According to PBEsol, a sheet of GeSb2SeTe3 (remark: doubtful) has an E_vac − E_CBM of 4.2 eV.